Simulation summary

unpassivated (110) face of rutile-structured TiO2, ordered monolayer of the carboxylic acid C11H5F17O2 (R-COOH → RCOO* + H*, R = 1H,1H,2H,2H-perfluorodecyl, H* on a surface anion) by BEEF-vdW on rev-vdW-DF2 geometries (remark: not checked against measurements; sensitive to the slab's thickness; a small difference, which magnifies errors) => reaction energy per added molecule (on going from 2.09 to 2.61 per nm², negative if favourable) -2.0 eV
clean β-Si3N4(0001) surface, Cl atom (bonded to Si, and to Si of the surface; Cl-Si 2.18 Å, Cl-surface Si 2.19 Å; one of 2 alike) of intact adsorbed Si2Cl6, areal coverage of 0.67 per square nanometer by r²SCAN ΔSCF on r²SCAN+rVV10 geometries (remark: not checked against measurements; the surface is metastable, as it has a lower form; partly dissociated, with a bond stretched by over 18%; at best metastable, as a reacted form is lower) => core-level Cl 2p3/2 binding-energy shift (relative to Cl bonded to Si in gaseous Si2Cl6) -0.49 eV, initial-state part of the Cl 2p3/2 shift (relative to Cl bonded to Si in gaseous Si2Cl6) 0.99 eV, final-state (screening) part of the Cl 2p3/2 shift (relative to Cl bonded to Si in gaseous Si2Cl6) -1.48 eV